Calculated properties

a learned potential, on a structure that the potential relaxed and DFT didn't run on CsC7P in #12 finished: volume by a learned potential, on a structure that it relaxed and DFT didn't = 14.78 Å³ per atom, formation energy by a learned potential, on a structure that it relaxed and DFT didn't = -0.026 eV per atom, energy above rivals by a learned potential, on a structure that it relaxed and DFT didn't = 100 meV per atom
GGA-PBE run on RbAu in P63/mmc finished: theoretical band gap = 2.8 eV
GGA-PBE run on CaSnGeF6 in #31 finished: energy of formation = -2.8 eV/atom
DD-r²SCANH with spin-orbit coupling run on Tl3Zr2Br9 in #176 finished: theoretical band gap = 2.1 eV